Computed values

hydroxylated alpha-phase Al<sub>2</sub>O<sub>3</sub> (0001) with 15.3 × 10¹⁴ bridging OH groups per cm², F atom (bonded to P; accepting 2 H bonds from O; one of 4 alike) of intact adsorbed PF5, θ = 0.73 nm⁻²; PBEsol ΔSCF on r2SCAN+rVV10 geometries (remark: not checked against measurements; at best metastable, as a reacted form is lower; a bond of the surface opens); F 1s binding energy shift with respect to the mean F bonded to P in the free PF<sub>5</sub> molecule (5 atoms): -3.92 eV
amorphous In-Ga-Zn oxide (In:Ga:Zn = 4:1:1), O atom (bonded to 2 In and 1 Ga at 1.82 to 2.22 Å), defect-free, quenched sample 7; HSE06 on r2SCAN geometries (remark: such values missed their lab check; a learned potential made the glass); NQCC C_Q for ¹⁷O: 4.94 MHz
wurtzite ZnO, Ag on the Zn site neighboring N on the O site, charge +2, spin 1, about Cs symmetry, nucleus: O with 3 Zn at 1.92 to 1.94 Å and 1 Ag at 2.25 Å, 3.24 Å from the atom with the most spin, mean of 2 alike; HSE; principal component of A(¹⁷O) with the smallest absolute value: -3.52 MHz; oxygen-17 hyperfine interaction tensor eigenvalue with the middle absolute value: -3.84 MHz; ¹⁷O HFC principal value A<sub>ii</sub> (greatest in magnitude): -12.2 MHz; core contribution to the ¹⁷O Fermi contact term: 2.27 MHz
adsorbed CHOH → adsorbed HCO + adsorbed H on θ-CuAl<sub>2</sub>(101) with Al/Cu termination; harmonic transition-state theory on rev-vdW-DF2 (remark: this method missed its lab check on barriers; the surface itself rearranges); log10 of the reverse rate constant in s⁻¹ at 300 °C, per site at unit coverages: 3.1
In–P bond oxidation in In(OH)<sub>2</sub>(H<sub>2</sub>O)-PH<sub>2</sub> (InP cluster model) by aqueous H<sub>2</sub>O<sub>2</sub>, reactants plus 2 explicit H2O, etchant conc. 1 M, multistep oxidative route; LC-ωPBE-D3(BJ)/SMD//B3LYP-D4 (remark: this method missed its lab check; the change with temperature is unreliable; B3LYP-D4 and ωB97M-V disagree, so the saddle may be misplaced; the metal has fewer neighbors than in many solids, so may react far more easily than its film; the metal may hold too few waters; ωB97M-V's barriers on metals are below measured ones); log10 of the reaction rate per bond in 1/s from the Eyring equation at 80 °C with 1 M etchant: -7.7
Al(CH<sub>3</sub>)<sub>2</sub>Cl* → Al(CH<sub>3</sub>)Cl* + CH<sub>3</sub>* on Cp-precovered (3.7 nm⁻²) Al/Ni-terminated NiAl(110), surface cell area 1.64 nm²; RPBE//rev-vdW-DF2; E<sub>TS</sub> − E<sub>IS</sub>, with the adsorbed reactant as initial state: 1.62 eV; E<sub>TS</sub> relative to the gas-phase reactant: 1.69 eV
clean bixbyite Y<sub>2</sub>O<sub>3</sub>(111) surface, F atom (in F5Mo; bonded to Mo; F-Mo 1.84 Å; one of 3 alike) of reacted MoF6 (split into F5Mo (on O and Y) and F (on Y)), θ = 0.52 nm⁻²; r2SCAN ΔSCF on r2SCAN+rVV10 geometries (remark: its lab check passed, but had no case like this; other products may be lower; less sure, as electrons probably drifted into a level that the hole pulls down); E<sub>B</sub>(F 1s) (adsorbate-free surface E<sub>vac</sub> = 0, calibrated to one experimental line): 690.23 eV
bare anatase TiO2(001), etch step CH3F(g) → CH3 (on 1 O) + F (on 1 Ti), with the surface's Ti-O parted (CH3F breaking its C-F bond), 1.28 nm² cell; r2SCAN+rVV10 (remark: not checked against measurements; a higher saddle may lie on the way; the saddle covers only a later part of the step; the saddle covers only part of the step; the surface is metastable, as it has a lower form); reverse reaction barrier: 3.11 eV
Ni<sub>2</sub>Si (Pnma, #62), He diffusing interstitially, highest TS for [010] diffusion, He coordination: 3 Ni + 1 Si; r²SCAN; closest He-Ni contact: 1.75 angstrom; closest He-Si contact: 2.07 angstrom; distance between the He atom and the closest Ni site of the perfect lattice: 1.37 angstrom; jump length λ of the helium atom: 1.25 angstrom
4H-SiC, F on the C site neighboring Ti on the Si site, lowest-energy structure taken separately for each charge; DD-r2SCAN (remark: not checked against measurements); lowest of the three principal elastic dipole components, charge +1, Fermi level pinned to the VBM (positive = lattice dilation): 1.5 eV; intermediate principal value of the elastic dipole tensor (positive = expansive) for charge state +1, Fermi level at the VBM: 8.5 eV; largest principal value of the elastic dipole tensor in charge state +1 with the Fermi level at the VBM (positive for lattice expansion): 21.7 eV
SiH<sub>2</sub>Cl<sub>2</sub>/Rh(100) adsorption system; rev-vdW-DF2 (remark: some starts fell apart, so it may be short-lived); adsorption-induced change in zero-point energy: -0.01 eV; adsorbate net charge from Bader charge analysis: 0.04 e; work function change upon adsorption at one adsorbate per 1.16 nm²: -0.81 eV; harmonic ν<sub>max</sub> of the adsorbate: 2193 cm⁻¹
hydroxylated monoclinic HfO<sub>2</sub> (001) slab, 7.6 bridging OH per nm², etch step *Hf + *OH + HF(g) + HF(g) → *Hf-F + HF(g) + H2O(g) (HF turning OH into H2O, with a second HF as the proton's relay), 1.06 nm² surface cell; ωB97M-V//r2SCAN+rVV10 (remark: not checked against measurements); ΔE<sub>co</sub>-ads of the two molecules prior to reaction (negative means binding): -1.27 eV; reaction energy at infinite separation of both reactants and products: 0.26 eV; overall reaction energy at the most favorable site found, separated reactants to separated products: -0.44 eV; energy of reaction from the isolated reactants to the adsorbed products, without desorption: -1.69 eV
monolayer of MoS<sub>2</sub> with S replaced by Cl at 1.4 per nm², recoil ejection of MoCl from the surface, 15.32 eV outward normal kick, whole MoCl moiety with shared ligands, anchored by 5 Mo-S and 2 Cl-Mo bonds, Mo 1.77 Å below the highest atom, 1.40 nm² cell, 0 K, 1 trajectory; r2SCAN molecular dynamics; greatest atomic displacement in the substrate at the instant the recoiling MoCl escapes: 2.65 angstrom
neutral complex [TeO(C<sub>2</sub>H<sub>5</sub>NO<sub>2</sub>)(OH)<sub>2</sub>] in water, seesaw, singlet, ligand bound by 1 carboxyl O, protonated at amine N; ligand, in any protonation state: glycinate; B3LYP-D4/C-PCM with no outer waters; length of the bond between Te and the carboxyl O of the ligand: 2.478 angstrom; length of the terminal Te–oxo bond: 1.857 angstrom; shortest distance from Te to a coordinated hydroxide oxygen: 1.989 angstrom; longest Te–OH bond length: 1.998 angstrom
Ga–N bond cleavage in Ga(NH<sub>2</sub>)<sub>2</sub>(NH<sub>3</sub>)-NHGa(NH<sub>2</sub>)<sub>2</sub>(NH<sub>3</sub>) (a cluster model of GaN) by HF<sub>2</sub>⁻ in aqueous solution, 3 additional explicit H₂O, etchant at 1 mol L⁻¹, path starting with binding of the new group at the metal center; B3LYP-D4/C-PCM (remark: this method missed its lab check; the metal has fewer neighbors than in many solids, so may react far more easily than its film; the metal may hold too few waters; ωB97M-V's barriers on metals are below measured ones; forms with a further bridge, which can be much lower, were left out); ΔG at 25 °C from the lower to the upper of the two points defining the ωB97M-V barrier: 54.6 kJ/mol
single N<sub>2</sub> molecule in an interstitial position in amorphous 1:2 In-Zn oxide, mean of void-adjacent sites; HSE (remark: a learned potential made the glass; not checked against measurements; a lower hop is often missed; one hop doesn't show how mobile it is); barrier height of the easiest single hop of N<sub>2</sub> to a new site, charge state 0: 1.69 eV
w-AlN, Ca on the Al site neighboring Zr on the Al site, charge 0, atom: N with 2 Al at 1.85 Å, 1 Zr at 2.00 Å and 1 Ca at 2.23 Å, 2.0 Å from the defect; r²SCAN; net Bader charge on N in the ground state: -2.06 e; change in N Bader charge relative to the perfect crystal: 0.34 e
BN (F-43m, #216), Zn on the B site, charge 0, spin 1/2, about C3v symmetry, nucleus: B with 4 N at 1.50 to 1.58 Å, 3.19 Å from the atom with the most spin, mean of 6 alike; PBEsol on HSE06 geometries (remark: the sign means little, as η is near 1); ¹¹B nuclear quadrupole coupling eQV_zz/h: -0.46 MHz
Sn diffusion along the coincidence interface of Mo(001) with TiN(001), matched at 8:9 surface cells, rotated by 45°, TiN strained by -0.7% and -0.7%; GGA-PBEsol (remark: the same calculation in r2SCAN missed its lab check; an idealized interface); total activation energy for diffusion along [010]: 2.96 eV; total activation energy for diffusion along [-100]: 2.96 eV; minimum activation energy over directions, referenced to bulk diffusion: -1.03 eV; activation enthalpy of s·δ·D<sub>gb</sub> relative to volume diffusion, lowest-energy direction: -2.32 eV
α-cristobalite SiO2(101) with 4.9 single silanols per nm², band of the torsion of OH bonded to Si (mixed with the bend of OH bonded to Hf; one mode per cell) at the reacting site after the step O-Hf(C5H5)(NMe2)(OH)* + H2O → O-Hf(C5H5)(OH)2* + HNMe2 (earlier: HfCp(NMe2)3 binds at O-H and loses NMe2 as HNMe2, then H2O replaces the grafted group's NMe2 with OH, releasing HNMe2), 1.6 nm² cell; r2SCAN+rVV10 (remark: not checked against measurements; the product may have lower forms); infrared intensity I<sub>⊥</sub> (per cell, field perpendicular to the surface plane): 8.2 km/mol
MoBr<sub>4</sub>* → MoBr<sub>3</sub>* + Br* on Mo(110) precovered with 10.7 Si/nm², surface cell area 1.12 nm²; harmonic transition-state theory on r2SCAN+rVV10//rev-vdW-DF2 (remark: the same calculation in rev-vdW-DF2 missed its lab check on clean surfaces' barriers; no saddle was found on the path; may be too fast, as any rise to the separated fragments isn't counted); base-10 logarithm of the forward reaction rate constant in s⁻¹ at 200 °C: 13.0; base-10 logarithm of the forward reaction rate constant in s⁻¹ at 300 °C: 13.1; base-10 logarithm of the forward reaction rate constant in s⁻¹ at 400 °C: 13.1; log₁₀ of the surface reaction probability per collision from the gas phase at 300 °C: 0.0
aqueous conversion of [Ti(C2H3O2)(H2O)5]²⁺ (pentagonal bipyramidal, doublet, ligand bound by 2 carboxyl O) to [Ti(C2H3O2)(H2O)6]²⁺ (square antiprismatic, doublet, ligand bound by 2 carboxyl O), balanced by liquid water; ligand, in any protonation state: acetate; PBE0-D3(BJ)/SMD//B3LYP-D4 with no outer waters (remark: not checked against measurements); standard free energy change ΔG° at 25 °C: 29.4 kJ/mol
interstitial H near the interface of orthorhombic Hf0.5Zr0.5O2(100) on amorphous Al2O3, 1.4 Å into the orthorhombic Hf0.5Zr0.5O2 from interface 1, bonded to 1 O + 1 Zr at charge +1, bonded to 2 Hf + 1 Zr at charge -2; r²SCAN (remark: one site in one model; the H stays a proton, with its electrons on the stack's own atoms; the same calculation in HSE06 missed its lab check); Hubbard U of the defect level, U_eff, with q = 0 as the middle charge state: -2.63 eV; Hubbard U of the defect level, U_eff, with q = -1 as the middle charge state: 3.19 eV
Au (Fm-3m, #225), K dissolved; RPBE on r2SCAN geometries (remark: the same calculation in r2SCAN missed its lab check on differences between solutes); equilibrium activation enthalpy of vacancy-assisted diffusion, with its most stable site as the zero of energy: 0.34 eV
gas-phase ligand exchange Mo(CH2CHCH2)Cp(CO)2 + AlI3 → MoCpI(CO)2 + Al(CH2CHCH2)I2; ωB97X-D3(BJ); Mo-I bond length in the first product (bond formed by the reaction): 2.61 angstrom; MBO(Mo–I) for the new bond in the first product: 1.13; partial atomic charge (Hirshfeld) on Mo in product 1: 0.35 e; new Al–C bond length in the second product: 1.95 angstrom; Mayer bond index for the Al-C bond formed in the second product: 1.57; charge on the aluminum centre in the second product by Hirshfeld partitioning: 0.38 e
clean MgO(100) after replacing O with 2 F at 11.4 nm⁻², recoil ejection of Mg from the surface, T = 0 K, cell area A = 1.41 nm², E<sub>recoil</sub> = 15.9 eV, outward and ⊥ surface, Mg bound to 5 substrate F atoms, height −0.45 Å relative to the topmost atom, single trajectory; r2SCAN molecular dynamics; potential energy change at 44.31 fs: 10.52 eV; potential energy change at 53.59 fs: 10.93 eV; potential energy change at 66.15 fs: 11.76 eV; potential energy change at 80.01 fs: 12.41 eV; potential energy change at 92.56 fs: 12.65 eV
clean InAs(110), Cl atom (in Cl3Hf; bonded to Hf; Cl-Hf 2.29 Å) of the adsorbed product of the step HfCl4 → HfCl3* + Cl*, θ = 0.64 nm⁻²; r2SCAN ΔSCF on r2SCAN+rVV10 geometries (remark: not checked against measurements; the product may have lower forms); Cl 2p3/2 binding energy minus that of Cl bonded to Hf in gaseous HfCl<sub>4</sub>: -1.59 eV; initial-state component of the Cl 2p3/2 binding energy shift with respect to Cl bound to Hf in gaseous HfCl<sub>4</sub>: 0.03 eV; electronic relaxation part of the chlorine 2p3/2 XPS shift, referenced to Cl attached to Hf in HfCl<sub>4</sub> vapour: -1.62 eV
amorphous Al<sub>2</sub>O<sub>3</sub> film on amorphous InGa<sub>3</sub>Zn<sub>2</sub>O<sub>8</sub>, O atom (bonded to 1 Ga at 1.84 Å and 2 Zn at 1.89 to 1.92 Å; 2.7 Å from the defect's centre; 1.4 Å into the amorphous InGa3Zn2O8 from the interface) at a Ga vacancy with added H (charge -2; 1.6 Å into the amorphous InGa3Zn2O8 from the interface) in a stack; r2SCAN ΔSCF on HSE06 geometries (remark: atoms' shifts narrowly missed their lab check; one small model of the interface; includes a wider rearrangement of the stack; atoms move off their sites); O 1s binding energy shift with respect to the same atom without the defect: -1.00 eV
IrO<sub>2</sub> (P4<sub>2</sub>/mnm, #136), He diffusing interstitially, fast axis [001], p(He) = 1 bar, dilute-limit approximation, compound formation neglected; PBEsol + harmonic transition-state theory on rescaled r2SCAN geometries and vibrations (remark: not checked against measurements; rough, as the barrier is comparable to kT); common logarithm of the permeability coefficient in atoms per metre per second at 100 °C: -13.0; common logarithm of the permeability coefficient in atoms per metre per second at 400 °C: -0.2; common logarithm of the permeability coefficient in atoms per metre per second at 800 °C: 5.8
clean TiN(100), C atom (in C6H5CoO; bonded to H, 2 C and Co; one of 5 alike) of the adsorbed product of the step CoCp(CO)2 → Co(C5H5)(CO)* + CO*, θ = 0.86 nm⁻²; r2SCAN on r2SCAN+rVV10 geometries (remark: the product may have lower forms); C Bader charge (ground state): -0.12 e; final-state partial charge on C from Bader analysis, including the charge of the core hole: -1.25 e; ΔN<sub>Bader</sub> of the adsorbate (core-hole state minus ground state, overestimates charge transfer): 0.65; initial-state ΔBE(C 1s) range across like atoms (max − min): 0.40 eV
Mn substituting for Cu at the coincidence interface of Al-terminated θ-CuAl2(001) with Ti(0001), substitution at the Cu site under greatest compression, one solute per 1.08 nm², 3:15 surface-cell ratio, relative rotation 15°, Ti under 0.1% and -3.6% strain; r²SCAN (remark: not checked against measurements; an idealized interface, with no sites tried inside the Ti; the partner has distorted; the host has moments that may be an artifact; the interface was relaxed in a higher electronic state); E<sub>seg</sub> relative to a substitutional site in bulk CuAl<sub>2</sub> (negative if bound): -0.13 eV
ML NbOCl<sub>2</sub> (structure type: NbOI<sub>2</sub>), with -1% biaxial strain applied, after relaxing an initially polar structure; DFT-LDA (remark: the same calculation in r2SCAN+rVV10 missed its lab check; it has no polar well); δ<sub>M</sub> along the M–O chain axis: 0.000 angstrom